First-principles data

## CrTaO4 [Cmmm]
DFT-PBE results
formation enthalpy: -2.46 eV/atom

## Mo$_2$Co$_3$Pt$_3$ [Pmmm]
RPBE results
magnetic moment: 0.28 Bohr magnetons per atom